Computed values

According to HSE06 ΔSCF, an O atom (bonded to 2 Al at 1.88 to 1.93 Å and 1 Ge at 1.89 Å; 3.4 Å from the defect's centre; 1.2 Å into the amorphous Al2O3 from the interface) at a Ge dangling bond (backed by three Ge) with N in place of the Ge (charge 0; 1.1 Å into the Ge from the interface) in a stack of Al₂O₃ film on the Ge(001) substrate (remark: atoms' shifts narrowly missed their lab check; one small model of the interface) has an O 1s binding energy shift relative to the average inside the defect-free amorphous Al₂O₃ of -0.44 eV.
According to PBEsol on r2SCAN geometries, vacancy-mediated migration of Na in RuTi [Pm-3m, no. 221] (Ru-substitutional, in a pair with V_Ru, rich limits at Δμi = 0 or zero vacancy formation energy, whichever is reached first, without other compounds) (remark: the same calculation in r2SCAN missed its lab check; an upper bound; diffusion in real samples may be far faster) has a Q with thermal equilibrium vacancies (Ru-rich limit) of 6.64 eV and a Q with thermal equilibrium vacancies (Ti-rich limit) of 5.13 eV.
According to PBEsol on HSE06 geometries, Ti on Al's site next to interstitial H in wurtzite AlN [P63mc] (charge -1, spin 1/2, about Cs symmetry, nucleus: Al with 4 N at 1.83 to 1.91 Å, 3.17 Å from the atom with the most spin, mean of 2 alike) (remark: the isotropic part lacks core polarization) has a ²⁷Al isotropic hyperfine coupling constant of 36.8 MHz and a b(²⁷Al) = (A∥ − A_iso)/2 of 1.70 MHz.
According to DFT (PBEsol), Hf₀.₅Zr₀.₅O₂:(Al,Mo) in the polar Pca2₁ phase, on 12.5% and 6.25% of cation sites respectively (zero stress, single Hf₁₃Zr₁₃Al₄Mo₂O₆₄ SQS, lowest-energy unconstrained switching path found, 32 f.u. reversed) (remark: not checked against measurements; the saddle is unconfirmed) has a transition-state energy for polarization switching, relative to the initial polar state of 5.6 meV per formula unit.
At the RPBE//rev-vdW-DF2 level, the dissociation of adsorbed CH₃CH₂I into adsorbed CH₃CHI and H on I-precovered Mo(110) (5.3 I atoms per nm²) (periodic surface cell of 1.12 square nanometres) (remark: the barrier may be too high, as the path starts above the reactants' lowest state; the layer rearranges into a higher form than its reference, and a lower one may exist; the reactant is unbound in this method, so this means little) shows an activation energy (Ea) relative to the adsorbed reactant state of 1.72 eV.
At the rev-vdW-DF2 level, NbBr₅/Si-terminated NbSi₂(10-12) with an Nb precoverage of 16.9 nm⁻² (periodic surface cell of 1.53 square nanometres) (remark: the surface itself rearranges; a bond is so stretched that an adsorbate may be little more than its pieces; the layer rearranges into a lower form than its reference; an adsorbed state may be short-lived; it may split as it lands; the layer is metastable) shows a net Bader charge of the adsorbate of -1.63 e, a ΔΦ (after minus before adsorption) of 0.91 eV and a highest harmonic vibrational frequency of the adsorbate of 246 cm^-1.
According to ωB97M-V//r2SCAN+rVV10, the etch reaction SnF4(s) + 4 Htfac(g) → Sn(tfac)4(g) + 4 HF(g) (tfac = trifluoroacetylacetonate) of bulk solid phase of SnF₄ [I4/mmm] (remark: only r2SCAN+rVV10 has a lab check's verdict) has a ΔE_rxn per atom removed (overall reaction) of 1.67 eV.
According to RPBE on r2SCAN geometries, Rh impurity in nickel monosilicide [Pnma, no. 62] (rich limits from the elemental reference phases or the onset of spontaneous vacancy formation, neglecting secondary compound phases) (remark: not checked against measurements) has an activation energy for interstitial diffusion at equilibrium under Ni-rich conditions, referenced to the most stable site of 3.23 eV and an activation energy for interstitial diffusion at equilibrium under Si-rich conditions, referenced to the most stable site of 4.15 eV.
At the RPBE//r2SCAN+rVV10 level, the reaction NiBr2* → NiBr2(g) at the added Ni atom (originally bonded to 4 Cl) on NiCl2(10-14) with one added NiCl2 unit (1.44 nm² cell) (remark: not checked against measurements; its electronic state is in doubt) shows a desorption energy of the volatile etch product of 0.07 eV.
According to harmonic transition-state theory on optB88-vdW//rev-vdW-DF2, Rh(CH₂CHCH₂)(CO)₂* → Rh(CO)₂* + CH₂CHCH₂* on Rh(100) (remark: the same calculation in rev-vdW-DF2 missed its lab check on barriers; it probably has a faster way to split) has a 200 °C forward rate constant, log10(k/s⁻¹) of 12.4, a 300 °C forward rate constant, log10(k/s⁻¹) of 12.6, a 400 °C forward rate constant, log10(k/s⁻¹) of 12.8, a log10 kb (s⁻¹ per site, unit coverages) at 300 °C of 8.0 and a log10 of the reactive sticking probability at 300 °C of 0.0.
At the HSE06 on r2SCAN geometries level, an O atom (neighbours In at 2.14 Å (which has 4 O), In at 2.14 Å (4 O), In at 2.17 Å (6 O), Zn at 2.19 Å (4 O); 1.96 Å from the defect) at an O vacancy holding one H (charge -1; as H on metal; the missing O was bonded to 3 In and 1 Zn; nearest metals In at 2.0 Å, Zn at 2.2 Å, In at 2.3 Å, In at 2.3 Å and Ga at 3.0 Å) in amorphous In-Ga-Zn-O (In:Ga:Zn = 3:1:1) (remark: such values missed their lab check; a learned potential made the glass; it may ionize in a larger cell; metals trap two of the electrons, and in HSE06 such forms are almost never as stable as charge +1; includes a lasting rearrangement of the glass) shows a C_Q (e²qQ/h) of ¹⁷O of -2.42 MHz and an asymmetry parameter η of the electric field gradient tensor of 0.86.
At the LAK on r2SCAN geometries level, an O atom (bonded to 3 In and 1 Ga; 3.68 Å from the defect) at an O vacancy (charge +2; the missing O was bonded to 2 In and 1 Zn; nearest metals Zn at 2.2 Å, In at 2.3 Å, In at 2.9 Å, Ga at 3.0 Å and In at 3.6 Å) in amorphous In-Ga-Zn-O (In:Ga:Zn = 10:1:1) (remark: such values missed their lab check; a learned potential made the glass) shows a C_Q (e²qQ/h) of ¹⁷O of 2.71 MHz.
At the HSE06 ΔSCF on r2SCAN geometries level, substitutional Nb on the Hf site paired with substitutional Si on the Hf site in m-hafnium(IV) oxide (charge +1, atom: Nb with 7 O at 1.94 to 2.25 Å, part of the defect) (remark: such values missed their lab check, which had only other elements) shows a Nb 3d XPS chemical shift vs. Nb on the Hf site (q = +1) of -0.38 eV.
At the rev-vdW-DF2 level, SiH₃CH₃/C54-TiSi₂(111) (Si termination, CH₃CH(CH₃)O precoverage 4.4 nm⁻²) (periodic surface cell of 1.36 square nanometres) (remark: this method missed its lab check on clean surfaces; the surface itself rearranges; the layer rearranges into a lower form than its reference; an adsorbed state may be short-lived; the search may have missed a lower arrangement of the layer) shows an E_ads (negative if bound) of -0.20 eV.
According to r2SCAN with semicore states, an O atom (bonded to 2 In and 1 Zn at 1.96 to 2.18 Å) in amorphous In-Zn oxide (In:Zn = 2:1) (defect-free, quenched sample 8) (remark: such values missed their lab check; a learned potential made the glass) has a C_Q (e²qQ/h) of ¹⁷O of -4.71 MHz.
At the r2SCAN meta-GGA level, interstitial Fe (Feᵢ) diffusion in TiTaN₂ [I4₁/amd, no. 141] (chemically ordered alloy) shows a net Bader charge of the Fe atom in the transition state of 0.03 e, a Fe magnetic moment at the saddle point of 0 μB, a defect relaxation volume in the saddle-point configuration of 16.9 Å³, a shortest Fe–N separation in the transition-state geometry of 1.83 Å, a shortest Fe–Ti separation in the transition-state geometry of 1.85 Å and a shortest Fe–Ta separation in the transition-state geometry of 2.29 Å.